According to r2SCAN + T-matrix and Boltzmann transport, a Ni(Si) center in silicon (q = -1, 1 unpaired spin, without phonon-carrier scattering) (remark: this method missed its lab check on dopants that give free carriers; leaves out scattering by the defect's spin or reorientation; rough, as its electronic state depends on the k-points; sensitive to a small gap between the defect's levels) has a critical defect density nc for a 10% loss of lattice thermal conductivity (LTC) at room temperature of 1.1e+18 cm⁻³ and a critical defect density nc for a 50% loss of lattice thermal conductivity (LTC) at room temperature of 2.5e+19 cm⁻³.
According to HSE06 (partly with r2SCAN force constants) + T-matrix and Boltzmann transport, interstitial Mo in cubic BAs (F-43m) (neutral) (remark: the same calculation in r2SCAN missed its lab check; from a small supercell, whose images affect the defect strongly) has a critical defect density nc for a 10% loss of lattice thermal conductivity (LTC) at room temperature of 1.9e+17 cm⁻³ and a critical defect density nc for a 50% loss of lattice thermal conductivity (LTC) at room temperature of 2e+18 cm⁻³.
According to r2SCAN + T-matrix and Boltzmann transport, a Sb(Zn) center in zinc(II) oxide (q = +2, S = 1/2, no electron-phonon scattering, orientational average) (remark: this method missed its lab check on dopants that give free carriers; the defect's scattering is probably a little low; leaves out scattering by the defect's spin or reorientation) has a critical defect density nc for a 10% loss of lattice thermal conductivity (LTC) at room temperature of 3.1e+18 cm⁻³ and a critical defect density nc for a 50% loss of lattice thermal conductivity (LTC) at room temperature of 5.5e+19 cm⁻³.
At the r2SCAN + T-matrix and Boltzmann transport level, a Sn(As) center in gallium(III) arsenide (net charge: +1, unpaired electrons: 2, free-carrier scattering omitted) (remark: this method missed its lab check on dopants that give free carriers; the defect's scattering is probably a little low; leaves out scattering by the defect's spin or reorientation; rough, as its electronic state depends on the k-points; sensitive to a small gap between the defect's levels) shows a critical defect density nc for a 10% loss of lattice thermal conductivity (LTC) at room temperature of 9.6e+18 cm⁻³ and a critical defect density nc for a 50% loss of lattice thermal conductivity (LTC) at room temperature of 1.6e+20 cm⁻³.